According to rev-vdW-DF2 on r2SCAN+rVV10 geometries, the reaction Si-H + HBr → Si-Br + H2 of one molecule with one Si-H bond in a-Si:H (10% H, H₁₂Si₁₀₈ cell) (attack on Si at one representative 1.5 Å bond, its nearest-neighbour distances being 1.50 Å to H and 2.33, 2.35 and 2.48 Å to Si, with the outgoing H attached to 1 Si) (remark: barely checked against measurements; a learned potential made the glass; probably about 0.2 eV too low, to judge by coupled cluster on molecules) has a reaction barrier measured from the molecule's most stable state beside the bond of -0.05 eV.
At the HSE06 level, a complex of a H interstitial defect and Hf-site W in HfZrO₄ (HZO) (space group Pc, no. 7) (net spin moment: 2 μB for charge +1, 1 μB for charge 0, metastable defect configuration for charge 0) (remark: such barriers missed their lab check, and real ones can be far lower) shows an Eb,n (classical, CC diagram, q = +1 before capture) of 0.00 eV and a Marcus barrier for electron capture in charge state +1 of 0.02 eV.
According to RPBE//rev-vdW-DF2, the reaction CH3OH* + I* → CH3O* + HI* on Mo(110) precovered with 5.3 I per nm² (1.12 nm² cell) (remark: not checked against measurements; the layer rearranges into a higher form than its reference, and a lower one may exist) has an energy of reaction with all species adsorbed separately of 0.84 eV.
At the DD-r2SCAN level, a complex of a H interstitial defect and Si-site Ge in β-silicon nitride (space group P6₃/m, no. 176) (net spin moment: 1 μB for charge -2, 0 μB for charge -3, metastable defect configuration for charge -3) (remark: it has rearranged away from the named sites; one charge is never the lowest (negative U); the pair isn't bound at some charges; such values missed their lab check) shows a vertical electron photoionization energy of the defect in charge state -3 of 1.64 eV and a vertical emission energy for radiative capture of a hole by the defect in charge state -3 of 5.31 eV.
At the LDA level, an anatase TiO₂ supercell of 8 formula units with 1 Sr and 2 Ta substituting for Ti (most stable of the configurations tested, unstressed, P1 space group, axes in the ideal anatase setting with a ≤ b) (remark: the same calculation in r2SCAN+rVV10 missed its lab check; the cell is polar, so this may be a frozen ferroelectric's response) shows a soft-mode fraction of the ionic dielectric constant along a of 0.16.
At the r2SCAN+rVV10 level, the band of the bend of OH bonded to Si (mixed with the Si-O stretch of OH bonded to Hf and Si; motion of the slab's own bonds; one mode per cell) at the reacting site after the step O-Hf(OMe)3* + H2S → O-Hf(OMe)2(SH)* + MeOH (earlier: Hf(OMe)4 monomer binds at O-H and loses OMe as MeOH) on low-cristobalite SiO₂(101) (single-silanol coverage: 4.9 nm⁻²) (1.6 nm² surface cell) (remark: the product may have lower forms; less sure, as it couples to atoms that were held) shows a contrib. of named motion to band of 43 %.
At the ωB97M-V/SMD//B3LYP-D4 level, F⁻-mediated splitting of SiF₃-Ge(GeH₃)₃ (SiGe model cluster) at its Si–Ge bond under aqueous conditions (1 M etchant, 3 more waters treated explicitly, associative channel) (remark: this method missed its lab check) shows a G(INT4) − G(separated reactants), bond broken, new group on the center, 25 °C of -3.4 kJ mol⁻¹, a free energy of the fifth transition state (hydrogen transfer) with respect to the isolated reactants at 25 °C of -0.7 kJ mol⁻¹ and a Gibbs free energy of the product complex relative to the separated reactants at 25 °C of -107.0 kJ mol⁻¹.
According to LAK on r2SCAN geometries, a Ga atom (bonded to 4 O; 3.79 Å from the defect) at an O vacancy (charge 0; the missing O was bonded to 2 Ga and 1 Zn; nearest metals Ga at 1.7 Å, Zn at 1.7 Å, Ga at 2.4 Å, Ga at 3.2 Å and Ga at 3.5 Å) in amorphous gallium-zinc oxide (2:1 Ga:Zn) (remark: such values missed their lab check; a learned potential made the glass) has a NQCC C_Q for Ga-71 of -11.1 MHz.